{"compound": "production of GeH3⁻ plus BCl2 by dissociative attachment of a free electron to vapor-phase B(GeH3)Cl2", "method": "B2GP-PLYP-D3(BJ)//ωB97X-D3(BJ)", "remark": "not checked against measurements", "thermochemical threshold energy at 0 K [eV]": 1.94}
{"compound": "low quartz (SiO2)", "system": "Pt substitutional on Si (PtSi)", "method": "HSE", "distance from the Pt atom to its nearest neighbour, O (charge -2) [Å]": 2.01, "displacement of the Pt atom from the lattice site (charge -2) [Å]": 0.02, "distance from the Pt atom to its nearest neighbour, O (charge -4) [Å]": 2.03, "displacement of the Pt atom from the lattice site (charge -4) [Å]": 1.31}
{"compound": "OH-terminated amorphous HfO2 (6.7 OH nm⁻²)", "system": "reaction O-H* + Hf(MeCp)2Me(OMe) → O-Hf(MeCp)2(OMe)* + CH4 (Hf(MeCp)2Me(OMe) = methoxo(methyl)bis(methylcyclopentadienyl)hafnium) at a full inhibitor layer of acetylacetone (enol) (bound by Hacac + OH* → C5H7O2* + H2O; 3.3 per nm²), 1.19 nm² cell", "method": "r2SCAN+rVV10", "remark": "not checked against measurements; a higher saddle may lie on the way; a spectator ligand has slipped on or left its metal; a surface atom is drawn up, over an unknown barrier; an unconfirmed saddle; one patch of a glass that a learned potential made", "transition-state energy (relative to the separated reactants) [eV]": 2.11, "activation barrier (from the adsorbed state) [eV]": 2.86, "shift of the transition-state energy by the inhibitor (inhibited less uninhibited surface, each at its best site) [eV]": 2.74}
{"compound": "H interstitial in amorphous In-Ga-Zn-O (In:Ga:Zn = 1:1:2)", "system": "162-atom sample no. 3, Fermi level at the conduction band minimum, against ½H2", "method": "HSE", "remark": "a learned potential made the glass; the activation energy is too high, to judge by measurements", "lowest formation energy plus long-range migration barrier (charge +1) [eV]": 0.14}
{"compound": "[Sr(H2O)9]²⁺ + NO3⁻ = [Sr(NO3)(H2O)8]⁺ + H2O (aqueous)", "system": "ligand, in any protonation state: nitrate", "method": "r2SCAN-D4/SMD//B3LYP-D4 with 12 explicit outer waters", "remark": "the same calculation in ωB97M-V/SMD missed its lab check; the method's mean absolute error on like measurements is 1.9 log units", "log10 of the binding constant at 25 °C": 1.5}
{"compound": "reaction SiH2Cl2* → SiH2Cl* + Cl* on Si-terminated C54-TiSi2(111) precovered with 10.3 Cl per nm²", "system": "1.36 nm² cell", "method": "RPBE//rev-vdW-DF2", "remark": "the layer has a lower arrangement that the search missed; the surface itself rearranges; counts from the reactant's rearranged layer; may include a further rebuilding of the surface; only an estimate, as no saddle converged; it binds differently on the clean surface; the clean surface's value is doubtful", "energy of the transition state less that on the clean surface, both relative to the gas [eV]": 3.80}
{"compound": "Yb-doped rocksalt AlN with 4.17% of the cation sites substituted", "system": "stress-free, one quasi-random Al46Yb2N48 cell", "method": "r2SCAN+rVV10", "effective coordination number of Al": 5.9, "mean bond length of Al [Å]": 2.029, "effective coordination number of Yb": 6.0, "mean bond length of Yb [Å]": 2.183, "effective coordination number of N": 5.9, "mean bond length of N [Å]": 2.034}
{"compound": "Pd2Si", "space_group": "P-62m", "system": "O atoms dispersed at random in the lattice interstices, 5.8 per 100 lattice sites", "method": "GGA-PBEsol", "remark": "many defects may have changed form on relaxing; a cell changed shape, which a film might not allow", "density [g/cm³]": 9.31, "volume change from the perfect crystal with as many sites (uncertain by 0.5 points or more) [%]": 4.3}
{"compound": "aqueous-phase scission of the Si-C linkage by OH⁻ in the Si(CH3)2(OH)-CH3 cluster representing an organosilicate low-κ dielectric", "system": "3 further explicit waters, etchant at 1 mol/L, direct path with no adduct", "method": "PBE0-D3(BJ)/SMD//B3LYP-D4", "remark": "this method missed its lab check; the change with temperature is unreliable; B3LYP-D4 and ωB97M-V disagree, so the saddle may be misplaced", "log10 of the Eyring rate per bond in s⁻¹ (80 °C, 1 mol/L of etchant)": -11.4}
{"compound": "a-InZnO (In:Zn = 1:5)", "system": "O atom (bonded to 3 In and 1 Zn; 2.95 Å from the defect) at interstitial H (charge -1; as a hydroxyl; nearest metals Zn at 2.4 Å, Zn at 2.5 Å, Zn at 2.5 Å, Zn at 2.5 Å and Zn at 2.6 Å)", "method": "r²SCAN", "remark": "such values missed their lab check; a learned potential made the glass; it may ionize in a larger cell; metals trap two of the electrons, and in HSE06 such forms are almost never as stable as charge +1", "quadrupole coupling C_Q of ¹⁷O [MHz]": 3.25, "field-gradient asymmetry η": 0.27}
{"compound": "capture of a free electron by vapor-phase AlH2(NH3) with dissociation to AlH2⁻ + NH3", "method": "PBE0-D3(BJ)//ωB97X-D3(BJ)", "remark": "not checked against measurements", "thermochemical threshold energy at 0 K [eV]": 0.02}
{"compound": "cubic BP", "system": "As substitutional on B (AsB), charge +1, 1 unpaired electron, no free-carrier scattering, 1e20 defects/cm³", "method": "r2SCAN + T-matrix and Boltzmann transport", "remark": "this method missed its lab check on dopants that give free carriers; leaves out scattering by the defect's spin or reorientation", "lattice thermal conductivity at 300 K (free paths limited by boundaries to 20 nm) [W/(m K)]": 26.1, "lattice thermal conductivity at 300 K (free paths limited by boundaries to 100 nm) [W/(m K)]": 54.9, "lattice thermal conductivity at 300 K (free paths limited by boundaries to 1000 nm) [W/(m K)]": 85.7}
{"compound": "antipolar orthorhombic (Pbca) HfO2 with uncompensated vacancies on 3.12% of the O sites", "system": "stress-free, Hf32O62 cell", "method": "HSE06 on r2SCAN+rVV10 geometries", "remark": "not checked against measurements", "theoretical band gap (counting any defect levels) [eV]": 2.26}
{"compound": "one In atom on free-standing monolayer h-BN with a four-atom hole (one B and its three neighbours)", "system": "where it lands", "method": "r2SCAN+rVV10", "Bader charge of In [e]": 0.45, "Hirshfeld moment of In [μB]": 0.26, "net spin moment [μB]": 1, "shortest In-B distance [Å]": 2.73, "shortest In-N distance [Å]": 2.83}
{"compound": "the reaction Ta(N(CH3)2)(NH2)* → Ta(N(CH3)2)(NH)* + H* on N-terminated ε-TaN(10-11)", "method": "rev-vdW-DF2", "N-H distance in the transition state (breaking bond) [Å]": 1.42, "magnitude of the transition state's imaginary frequency (rigid slab) [cm-1]": 1318, "net Bader charge on the adsorbate in the transition state [e]": 0.16, "zero-point correction to the forward barrier [eV]": -0.19}
{"compound": "bixbyite In2O3", "system": "Al in an interstitial position (Al_i)", "method": "DD-RSH-CAM", "remark": "a further charge may be stable; a lower state may be missing; this method missed its lab check", "highest stable charge [e]": 3, "lowest stable charge [e]": 0.00}